Pca2₁ HfO2 with 6.25% In on cation sites, compensated by vacancies on 1.56% of O sites, (001) film, 0% epitaxial strain, one Hf30In2O63 SQS supercell by r2SCAN+rVV10 (remark: not checked against measurements) → cell parameter a 5.232 Å, b-axis lattice constant 5.028 Å, lattice constant c 5.062 Å
monoclinic HfO2 [P21/c], C on O's site, on the O site with 4 Hf neighbours at a mean 2.20 Å, net spin 0 μB at charge 0 and 1 μB at charge -1 by HISS (remark: one charge is never the lowest (negative U); a lower electronic state was found; one vibration describes it poorly; such values missed their lab check) → HR factor, q = 0, starting at the q = -1 geometry 48, effective phonon energy ħΩ in charge state 0, along the 0/-1 configuration coordinate 40 meV, effective phonon energy ħΩ in charge state -1, along the 0/-1 configuration coordinate 31 meV